Simulation summary

- MnZr2Se4(201) surface (C2/m), top layer Se, then Zr: r2SCAN moment within spheres of topmost atoms (Mn) 4.20 μB
- ScCrN2(11-26) surface (R-3m), top layer N, then ScCr: r2SCAN moment within spheres of topmost atoms (Cr) 1.82 μB
- UOsB4(010) surface (Cmmm), top layer U, then 2 B: r2SCAN moment within spheres of topmost atoms (U) 1.89 μB
- CrH2(101) surface (I4/mmm), top layer H, then Cr: r2SCAN moment within spheres of topmost atoms (Cr) 2.63 μB
- EuPdCd(100) surface (Pnma), top layer Eu, then Cd: r2SCAN moment within spheres of topmost atoms (Eu) 6.92 μB
- MnRh5Al4(110) surface (P4/mmm), top layer MnRh5Al4, then MnRh5Al4: r2SCAN moment within spheres of topmost atoms (Rh) 0.12 μB, moment within spheres of topmost atoms (Mn) 4.19 μB
- CuSb2F12(010) surface (P-1), top layer 2 F (out of 6 F), then Sb, 4 F (out of 6 F) and Cu: r2SCAN+rVV10 moment within spheres of topmost atoms (Cu) 0.80 μB
- BaCaFeF7(111) surface (P2/c), top layer F, then 3 F: r2SCAN+U moment within spheres of topmost atoms (Fe) 3.94 μB
- GdIr2 (Fd-3m), (100) surface, ending in half a plane of Ir over Gd: r2SCAN moment within spheres of topmost atoms (Gd) 7.09 μB
- Sc2Mn2GeSiC(010) surface (Cm), top layer Sc2Mn2GeSiC, then Sc2Mn2GeSiC: r2SCAN moment within spheres of topmost atoms (Mn) 2.85 μB
- 2H-AgFeO2(11-20) surface, top layer AgFeO2, then AgFeO2: r2SCAN+U moment within spheres of topmost atoms (Fe) 3.70 μB
- NaCuZr2F11(011) surface (P-1), top layer a half-occupied layer of F, then 2 F: r2SCAN moment within spheres of topmost atoms (Cu) 0.79 μB
- FeRh4Si2(01-12) surface (R-3m), top layer a half-occupied layer of Fe, then 2 Rh: r2SCAN moment within spheres of topmost atoms (Fe) 3.34 μB, moment within spheres of topmost atoms (Rh) 0.35 μB
- Ge2MoO6(11-1) surface (C2/c), top layer O, then Ge: r2SCAN+U moment within spheres of topmost atoms (Mo) 0.41 μB
- Y3Co (Pnma), (100) surface, ending in 2 Y over Co: r2SCAN moment within spheres of topmost atoms (Co) 0.74 μB
- Gd2SiO5(001) surface (C2/c), top layer Gd, then O: r2SCAN moment within spheres of topmost atoms (Gd) 6.80 μB
- MnCoP(100) surface (Pnma), top layer Mn, then Co: r2SCAN moment within spheres of topmost atoms (Mn) 3.37 μB
- Ag6VF12(11-20) surface (R-3), top layer Ag, then F and AgF: r2SCAN moment within spheres of topmost atoms (V) 0.63 μB
- NiIrO4(100) surface (Cmmm), top layer O, then NiIrO2: r2SCAN moment within spheres of topmost atoms (Ni) 1.51 μB
- hexagonal FeInO3(10-10) surface, top layer FeO2, then In2O2: r2SCAN+U moment within spheres of topmost atoms (Fe) 3.71 μB
- SrIrO4(001) surface (Pbcm), top layer a half-occupied layer of IrO, then O: r2SCAN moment within spheres of topmost atoms (Ir) 0.24 μB, moment within spheres of topmost atoms (O) 0.03 μB
- Ruddlesden-Popper Sr3Fe2O7(103) surface, top layer a half-occupied layer of FeO, then a half-occupied layer of Sr, O, a half-occupied layer of FeO and O: r2SCAN moment within spheres of topmost atoms (Fe) 3.56 μB
- α-MnSe(100) surface, top layer MnSe, then MnSe: r2SCAN moment within spheres of topmost atoms (Mn) 4.33 μB
- MgVN2(110) surface (P2/c), top layer N, then Mg: r2SCAN moment within spheres of topmost atoms (V) 0.55 μB
- Ba4Ru3O10(010) surface (Cmce), top layer O, then Ba and RuO: r2SCAN moment within spheres of topmost atoms (Ru) 1.06 μB
- CrTiMoO6(110) surface (P4_2nm), top layer 3 O, then Cr2Ti2Mo2O6: r2SCAN+U moment within spheres of topmost atoms (Cr) 2.37 μB
- Sc3MoO6(11-23) surface (R-3), top layer a half-occupied layer of O, then a half-occupied layer of Mo, a half-occupied layer of O and O: r2SCAN+U moment within spheres of topmost atoms (Mo) 1.41 μB
- La2ZnRhO6 (P21/c), (010) surface, ending in 2 O over La: r2SCAN moment within spheres of topmost atoms (Rh) 0.50 μB
- Gd2Ru2O7 (Fd-3m), (110) surface, ending in half a plane of GdRu over 2 O: r2SCAN moment within spheres of topmost atoms (Gd) 6.79 μB, moment within spheres of topmost atoms (Ru) 1.55 μB
- MnGa3(001) surface (P4_2/mnm), top layer a half-occupied layer of Ga, then a half-occupied layer of Ga and MnGa: r2SCAN moment within spheres of topmost atoms (Mn) 3.41 μB
- BaVO3(100) surface (Pm-3m), top layer a half-occupied layer of VO2, then BaO: r2SCAN moment within spheres of topmost atoms (V) 0.65 μB
- Sr2MgReO6(31-1) surface (C2/m), top layer O, then O: r2SCAN moment within spheres of topmost atoms (Re) 0.26 μB